Computed values

formula  symmetry  system  theory  remark  result
potassium zirconium fluoride(010) surface  C2/c  11.4 Å thick film  DFT (LDA)  doubtful: it includes the strain energy of another functional's geometry  surface energy per unit area 0.38 J/m^2
PbSnS2(010) surface  C2/m  6.2 Å thick film  HISS  -  IP 4.43 eV
TaW5(100) surface  C2/m  19.0 Å thick film  r2SCAN+SOC  -  DOS within ~0.2 eV of E_F 0.500 states/eV per atom
LuAlC  P2_1/m  -  DFT-PBEsol  -  bulk elastic modulus 113 GPa
Ag3NbSe2Te2  Cmm2  neutral Nb_Te center, relative to the pure elements, supercell of 32 atoms  WC  doubtful: it includes the strain energy of another functional's geometry  defect formation enthalpy ΔH_f 5.37 eV
AlCu  -  (010) film, about 8 Å thick (on the ordered crystal's own axes), with Sn for the outermost Al  optB86b-vdW  -  work function 4.19 eV
ordered AlP0.5As0.5  C2/m  neutral V_As center, relative to the pure elements, supercell of 32 atoms  hybrid DFT (HSE06)  doubtful: it includes the strain energy of another functional's geometry  defect formation enthalpy ΔH_f 1.55 eV
BaYAgSSe2  Cmcm  -  DFT-PBEsol  -  harmonic mean of the directional hole effective masses 0.391 mₑ
MgZr2In  P4/mmm  Zn substituting for Mg, 1 in 8  DFT (LDA)  -  DOS within ~0.4 eV of E_F 0.844 states/eV per atom
Zn2HgS3  Cmc2_1  -  r2SCAN+D3(BJ)-ATM+SOC  -  harmonic mean of the directional hole effective masses 0.382 mₑ
Hf5TaRu6  Immm  -  r2SCAN+rVV10  -  DOS within ~0.4 eV of E_F 0.423 states/eV per atom
CsCrTe2(11-20) surface  R-3m  6.2 Å thick film  DFT-PBEsol  -  work function 3.22 eV
La3Pt2  R-3  neutral V_La center (5-fold site), cell size N_atoms = 30  BEEF-vdW  doubtful: a label or description may not fit the structure that was computed  DOS within ~0.4 eV of E_F 0.969 states/eV per atom
FeIr2Pd(11-20) surface  R-3m  5.4 Å thick film  DFT-PBEsol  -  ⟨d_NN⟩ 2.499 Å; distance between the top and bottom atomic planes of the slab 4.210 Å; minimum interatomic distance 2.450 Å
La2ScPt3Si4  P-4m2  neutral Sc_Pt center (5-fold site), relative to the pure elements, supercell of 30 atoms  mBEEF  doubtful: it includes the strain energy of another functional's geometry  defect formation enthalpy ΔH_f 2.99 eV
Co7Ag5Cu2  P3m1  Ni_Co center (site 1 of 7), dopant: Ni, 14.3%  r2SCAN+rVV10  -  DOS within ~0.4 eV of E_F 0.625 states/eV per atom; spin polarization P close to the Fermi level -56.23 %; total magnetic moment per cell 11.9 μB; max. atomic spin moment m_s 2.003 μB
RuPt9Pd2  P4/mmm  -  DFT-PBEsol  -  DOS within ~0.4 eV of E_F 1.430 states/eV per atom
In7N6As  P1  O_N center (site 3 of 6), substitution level 1/12  DFT (r2SCAN)  -  unit-cell parameter a 3.659 Å; b-axis length 8.093 Å; lattice parameter c 8.929 Å; mean dopant–neighbour distance over the 4 closest atoms 2.259 Å; volume change per atom 0.723 %
strontium zirconium oxide  Pnma  -  DFT-PBEsol  -  median energy of optical transitions 8.101 eV
Na3TaS4  I-42m  -  SevenNet-0 (machine-learned potential)  -  bulk elastic modulus 22 GPa
AlB2-type titanium diboride  P6/mmm  -  LDA (VWN)  -  DOS within ~0.4 eV of E_F 0.144 states/eV per atom
baryte (barium sulphate)  -  (001) face, 7.1 Å thick film  DFT-PBEsol  -  surface energy per unit area 0.34 J/m^2
La2Ni2O5  C2/c  -  DFT-PBEsol  -  net magnetic moment μ 0.15 Bohr magnetons per atom
W3VS7Se  P3m1  neutral v_W center (site 3 of 3), cell size N_atoms = 36  r2SCAN+D3(BJ)  -  average outward displacement of the defect's nearest neighbors -0.012 Å; largest atomic shift in the host crystal 0.138 Å
HfTa5Mo6(001) surface  Immm  6.8 Å thick film  DFT-PBEsol  -  surface energy per unit area 3.03 J/m^2
Sc2Se(10-10) surface  P6_3/mmc  9.2 Å thick film  SOGGA  -  DOS within ~0.2 eV of E_F 1.134 states/eV per atom
PdZn3(100) surface  I4/mmm  7.4 Å thick film  DFT (r2SCAN)  -  work function 4.42 eV
FeCu3Sb4Te4  Pm  -  SOGGA  not the ground state  DOS within ~0.4 eV of E_F 0.392 states/eV per atom; spin polarization P close to the Fermi level -45.26 %; max. atomic spin moment m_s 2.256 μB
Y8FeGa2(100) surface  C2/m  8.5 Å thick film  hybrid DFT (HSE06)  -  DOS within ~0.2 eV of E_F 0.370 states/eV per atom
MgHf4Zn5  P4/mmm  (110) surface, 4.6 Å film  optPBE-vdW  -  work function 4.12 eV
RbVP2S7  C2  Sb_S center (site 2 of 4), substitution level 1/28  DFT (r2SCAN)  -  ΔE_sub 2.26 eV
MgSc2Pd3  P-3m1  (10-10) surface, 11.9 Å film  WC  doubtful: it includes the strain energy of another functional's geometry  surface energy per unit area 1.58 J/m^2